Computed values

Al0.75Sc0.25N in the flat-layer P6_3/mmc-type hexagonal structure (planarity imposed), cation sites 6.25% occupied by Si and 2.08% vacant for charge neutrality, epitaxially strained to the (0001) plane of the wurtzite phase at -2% biaxial strain, single Al32Sc12Si3N48 SQS by r²SCAN+rVV10 -> average volume per cation 19.86 Å^3, axial ratio 1.470, mean in-plane stress (tensile positive) -37.0 GPa
non-polar orthorhombic (Pbcn) HfO2 with C on 3.12% of the anion sites and compensating vacancies on 3.12% of the O sites, no applied stress or strain, modeled with a Hf32C2O60 cell by r²SCAN+rVV10 -> average volume per cation 36.62 Å^3
zinc blende GaN with Be on 12.5% of the cation sites and Sn on 12.5% of the cation sites, stress-free, one quasi-random Ga36Be6Sn6N48 cell by r²SCAN+rVV10 -> average volume per cation 22.54 Å^3
wurtzite GaN alloyed with Ca and Si at 16.7% and 16.7% of the cation sites, respectively, (0001) film, equibiaxial strain 0%, one SQS realization (Ga32Ca8Si8N48), lowest unconstrained path found for polarization switching in 48 f.u. by r²SCAN+rVV10 -> transition-state volume per cation 23.77 Å^3, lattice parameter ratio c/a of the transition-state structure 1.624, calculated VBM–CBM gap (at the transition state) 1.8 eV
antipolar orthorhombic (Pbca) ZrO2 with Ge on 3.12% of the cation sites and Ce on 3.12% of the cation sites, stress-free, one quasi-random Zr30GeCeO64 cell by r²SCAN+rVV10 -> average volume per cation 33.69 Å^3
non-polar orthorhombic (Pbcn) Hf0.5Zr0.5O2 with Si on 3.12% of the cation sites and Ce on 3.12% of the cation sites, stress-free, one quasi-random Hf15Zr15SiCeO64 cell by r²SCAN+rVV10 -> average volume per cation 36.17 Å^3
wurtzite AlN with Zn on 8.33% of the cation sites and Hf on 8.33% of the cation sites, (0001) film at 0% biaxial strain, one quasi-random Al40Zn4Hf4N48 cell, uniform polarization reversal through the layered hexagonal structure by r²SCAN+rVV10 -> transition-state volume per cation 19.58 Å^3, lattice parameter ratio c/a of the transition-state structure 1.431, calculated VBM–CBM gap (at the transition state) 2.5 eV
polar Pca2₁ Hf0.75Zr0.25O2 containing Mg on 6.25% of cation sites together with compensating O-site vacancies on 3.12% of O sites, stress-free, Hf23Zr7Mg2O62 SQS supercell, one configuration by r²SCAN+rVV10 -> average volume per cation 33.23 Å^3, ⟨δ_polar⟩ of the anions from fluorite sites 0.248 angstrom